Simulation summary

| Formula | Symmetry | Method | Remark | Mixing energy relative to CuAgCl₂ and NaAgCl₂ in the P4̄m2 structure [meV per atom] |
|---|---|---|---|---|
| Ag₃Cu₂NaCl₆ | C2 | PET-OMat-S (machine-learned potential) | doubtful: the cell and its end members may not have kept one structure | -1.697 |
| Ag₃CuNa₂Cl₆ | C2 | LDA | doubtful: it includes the strain energy of another functional's geometry | -2.543 |